DFT results

ordered Hf<sub>0.5</sub>Zr<sub>0.5</sub>O<sub>2</sub> (space group Pc), titanium dopant on a hafnium site, polar orthorhombic phase, Hf and Zr in alternate (001) planes, charge -2, spin 1, about C1 symmetry, nucleus: Zr with 7 O at 2.05 to 2.34 Å, 3.38 Å from the atom with the most spin | PBEsol on HSE06 geometries (remark: hardly checked against measurements for such a metal; the isotropic part lacks core polarization) | Zr-91 spin-dipolar hyperfine constant A<sub>dip</sub> (A∥ = A<sub>iso</sub> + 2A_dip): -0.56 MHz
dehydrated a-SiO<sub>2</sub> surface carrying free OH groups (1.4 per nm²) alongside strained, exposed Si atoms, C atom (in C11H13Hf; bonded to H, 2 C and Hf; one of 10 alike) of reacted HfCp2Me2 (split into C11H13Hf (on O) and CH3 (on Si)), coverage 0.69 per nm² | PBEsol ΔSCF on r²SCAN+rVV10 geometries (remark: its lab check passed, but had no case like this; one small patch, and a learned potential made the glass; the surface is metastable, as it has a lower form; other products may be lower) | C 1s XPS binding energy referred to the vacuum level of the surface before adsorption and calibrated to a single measured peak: 290.28 eV
H_i in an a-HfO<sub>2</sub> stack between TiN(001) electrodes with 5.2 O/nm² in excess, 2.4 Å from the electrode's outer plane at interface 1, 8.6×10¹³ per cm² | HSE06 (remark: one site in one model; not checked against measurements) | E<sub>f</sub>(E<sub>F</sub>,electrode) relative to molecular H<sub>2</sub>: -0.45 eV
antipolar Hf<sub>0.5</sub>Zr<sub>0.5</sub>O<sub>2</sub> (orthorhombic, Pbca, No. 61) with cation-site occupancies of 3.12% Gd and 3.12% Ga and a compensating O-site vacancy fraction of 1.56%, stress-free, one quasi-random Hf15Zr15GdGaO63 cell | LDA (remark: not checked against measurements) | energy difference from the polar Pca2_1 phase, E − E(Pca2_1): -13.8 meV per formula unit